r2SCAN on HSE06 geometries run on zinc-blende GaP in F-43m, N on P's site next to a vacancy of Ga, charge -2, spin 1/2, about C1 symmetry, nucleus: P with 4 Ga at 2.36 to 2.41 Å, 3.96 Å from the atom with the most spin (remark: the isotropic part lacks core polarization) finished: isotropic ³¹P hyperfine coupling a = 47.5 MHz, axial ³¹P hyperfine coupling b (A∥ = a + 2b) = 15.9 MHz
DD-PBE0 on HSE06 geometries run on zinc-blende indium monophosphide in F-43m, S–O complex (S_P–O_P), charge +1, spin 1/2, about Cs symmetry, nucleus: P with 4 In at 2.55 to 2.58 Å, 2.58 Å from the atom with the most spin, mean of 2 alike (remark: this charge is never the stable one; the isotropic part lacks core polarization) finished: isotropic ³¹P hyperfine coupling a = 105 MHz, axial ³¹P hyperfine coupling b (A∥ = a + 2b) = 13.9 MHz